Simulation summary

Calculations on niobium at the titanium position in cubic strontium titanate (Pm-3m) with DD-RSH-CAM (remark: The perfect crystal gains by a distortion that a defect or a carrier set off in another calculation, so it is probably unstable at 0 K, and these numbers are for the undistorted form) yield a zero-phonon line for hole capture in charge state 0 of 4.07 eV, a reorganization energy for hole capture by the q = 0 defect of 0.74 eV, an avg. phonon energy (h⁺ capture at q = 0) of 99 meV, a lower-bound Huang-Rhys factor for capture of a hole by the defect with charge 0 of 7.5, a crossing-point barrier for nonradiative multiphonon hole capture by the center in charge state 0 of 3.73 eV and a PL band maximum ħω_max for radiative capture of a VBM hole in charge state 0 of 3.32 eV. With r2SCAN meta-GGA, we obtain for the α-tungsten monoboride (103) surface (terminated by W over W and B) a surface energy σ of 3.26 J m⁻². Calculations on the (11-20) facet of Hg2ZnS3 (mercury zinc sulfide) (P3m1) (terminated by Hg2ZnS3 over Hg2ZnS3, from the bulk band edges) with HSE06 hybrid DFT yield an ionisation energy of 6.08 eV. Calculations on O on Bi's site in Sr4BiI5 (C2/m) with r²SCAN+rVV10 with HSE06 band edges yield a number of unpaired electrons per defect of charge +1 of 0.00, a number of unpaired electrons per defect of charge 0 of 1 and a number of unpaired electrons per defect of charge -1 of 0.00. Calculations on the C18H6Ca3O12 (10-14) surface (R-3) (terminated by O (out of CaO) over HCO (out of H2C4O), a half-occupied layer of C4O2, HC3 (out of H2C4O), Ca (out of CaO) and 2 C, from the bulk band edges) with r²SCAN+rVV10 yield a CBM depth below vacuum of 3.75 eV. Calculations on the (100) surface of RbLi6(BO3)2F (Pnma) (ending in Li4O2 over F) with r2SCAN meta-GGA yield a surface relaxation Δz of the outer O atoms (relative to the slab center, outward positive) of -0.40 Å. With r2SCAN meta-GGA, we obtain for a chemically disordered alloy of Ir0.746Pd0.254 (Fm-3m) a heat of formation of 0.09 eV/atom. With r²SCAN with HSE06 band edges, we obtain for Sr9Cu2Zn4O14 (strontium copper zinc oxide) (C2/m) a p-type doping limit above the VBM of 0.75 eV and an n-type doping limit below the CBM of 1.01 eV.